Simulation summary

Q: What does hybrid DFT (HSE06) give for Hf3CoSi3 in C2/m?
A: The density of electronic states g(E) within roughly 0.4 eV on either side of the Fermi level is 0.348 states/eV per atom.

Q: What does DFT (r2SCAN) give for a neutral Ga vacancy in GaPOS3 in P1 (36-atom cell)?
A: The total spin magnetic moment of the cell is 1 μB and the maximum atom-resolved spin moment is 0.325 μB.

Task: estimate the mBEEF result for the ordered AlP0.4Sb0.6 (100) surface in I-4m2 (8.3 Å film).
Answer: calculated direct band gap 1.334 eV

Q: What does rVV10 give for HfTaSe in P4/nmm?
A: The atomic volume is 21 Å³ per atom.